Calculated properties

Calculations on the reaction [C3H4F3S]* + HfCl4 → Cl* + [C3H4F3S]HfCl3 at a full inhibitor layer of CF3C2H4SH (bound by CF3C2H4SH + OH* → C3H4SF3* + H2O; 3.3 per nm²), less one molecule per cell, on amorphous HfO2 with 6.7 OH per nm² (1.19 nm² cell, gas at 10 Pa) with transition-state theory on HSE06-D3(BJ)//r2SCAN+rVV10 (remark: not checked against measurements; from a constrained structure, not a true saddle; one patch of a glass that a learned potential made; the constraint may raise the top; the products lie above the transition state; with estimated vibrations) yield a log10 of the rate constant of the reaction from the adsorbed state in s⁻¹ (250 °C) of -4.3.

With transition-state theory on optB88-vdW//r2SCAN+rVV10, we obtain for the reaction [C4H9S]* + HfCp2Me2 → Me* + [C4H9S]Hf(C5H5)2Me (HfCp2Me2 = bis(cyclopentadienyl)dimethylhafnium) at a full inhibitor layer of butanethiol (bound by BuSH → C4H9S* + ½ H2; 5.7 per nm²) on clean ruthenium (0001) surface (1.57 nm² surface unit cell, gas-phase pressure of 10 Pa) (remark: not checked against measurements; an inhibitor lifts off the surface, over an unknown barrier; from a constrained structure, not a true saddle; with estimated vibrations) a log10 of the rate constant of the reaction from the adsorbed state in s⁻¹ (250 °C) of -53.4.

With transition-state theory on rev-vdW-DF2//r2SCAN+rVV10, we obtain for the reaction Mo(NMe2)4 → Mo(NMe2)3* + NMe2* (Mo(NMe2)4 = tetrakis(dimethylamido)molybdenum) at a full inhibitor layer of butanethiol (bound by BuSH → C4H9S* + ½ H2; 6.1 per nm²), less one molecule per cell, on clean tungsten (110) surface (1.48 nm² surface unit cell, gas-phase pressure of 10 Pa) (remark: not checked against measurements; from a constrained structure, not a true saddle; its electronic state is in doubt; the reference layer relaxed to a lower form; with estimated vibrations) a log10 of the rate constant of the reaction from the adsorbed state in s⁻¹ (250 °C) of -61.1.